ωB97M-V/SMD//B3LYP-D4 with no outer waters gives [RuI(H2O)5]⁺ dissolved in water (octahedral, S = 0) a Wiberg bond order from Ru to I of 0.50, a lowest Wiberg bond order from Ru to water of 0.25 and a highest Wiberg bond order from Ru to water of 0.29.